First-principles data

When an ordered monolayer of the carboxylic acid C5H10O2 (R-COOH → RCOO* + ½ H2, R = butyl) on bare CoSi2(111), ending in a Si-Co-Si trilayer (3.28 molecules per nm², 2 per cell) is calculated with rev-vdW-DF2 (remark: this kind of calculation missed its lab check; such changes were mostly too negative), the change in work function on coating is -2.15 eV.